With detailed balance with unit sticking on RPBE//rev-vdW-DF2, we obtain for CH₃ on Ru(10-11) (remark: the same calculation in rev-vdW-DF2 missed its lab check on binding energies) a common logarithm of the desorption rate coefficient k_des in s⁻¹ at 200 °C of -3.6, a common logarithm of the desorption rate coefficient k_des in s⁻¹ at 300 °C of -0.1 and a common logarithm of the desorption rate coefficient k_des in s⁻¹ at 400 °C of 2.3.

With detailed balance with unit sticking on RPBE//rev-vdW-DF2, we obtain for SiH₃Cl on Mo(321) (remark: the same calculation in rev-vdW-DF2 missed its lab check on binding energies; some starts fell apart, so it may be short-lived) a common logarithm of the desorption rate coefficient k_des in s⁻¹ at 200 °C of 1.3, a common logarithm of the desorption rate coefficient k_des in s⁻¹ at 300 °C of 4.0 and a common logarithm of the desorption rate coefficient k_des in s⁻¹ at 400 °C of 5.8.

Calculations on SiCl₃N(CH₃)₂ adsorbed on Ni-terminated δ-Ni₂Si(100) (axes b < a < c) with detailed balance with unit sticking on rev-vdW-DF2 (remark: this method missed its lab check on binding energies) yield a common logarithm of the desorption rate coefficient k_des in s⁻¹ at 200 °C of 4.2, a common logarithm of the desorption rate coefficient k_des in s⁻¹ at 300 °C of 6.7 and a common logarithm of the desorption rate coefficient k_des in s⁻¹ at 400 °C of 8.4.

With detailed balance with unit sticking on r²SCAN+rVV10//rev-vdW-DF2, we obtain for Al(CH₃CH(CH₂)CH₃)Cl₂* on Al-terminated Al₃Ta(110) (remark: the same calculation in rev-vdW-DF2 missed its lab check on binding energies) a common logarithm of the desorption rate coefficient k_des in s⁻¹ at 200 °C of -5.4, a common logarithm of the desorption rate coefficient k_des in s⁻¹ at 300 °C of -1.3 and a common logarithm of the desorption rate coefficient k_des in s⁻¹ at 400 °C of 1.5.